crystal	symmetry	case	method	remark	result
θ-CuGa<sub>2</sub>	-	-1.5% biaxial strain in the (001) plane	DFT (PBEsol)	-	density of states within about 0.2 eV of the Fermi energy 0.256 states/eV per atom; average Fermi velocity 10.95 10⁵ m/s; energy difference ΔE with respect to the unstrained lattice 3.708 meV/atom; mean in-plane stress (negative in compression) -2.542 GPa
hcp calcium metal	-	started as hcp	MEAM (force field)	-	energy relative to fcc 5.02 meV/atom
Al4 As3 P1	P-4m2	-	PBE+D3(BJ)	-	c<sub>13</sub> 56.48 GPa; c<sub>33</sub> 114.3 GPa; c<sub>44</sub> 56.07 GPa; ν (Hill average) 0.261; Vickers hardness predicted by an empirical model 6.523 GPa; polycrystalline P-wave velocity 6.262 km/s
Ge3C	P-4m2	-	DFT (PBEsol)	doubtful	density of states within about 0.2 eV of the Fermi energy 0.074 states/eV per atom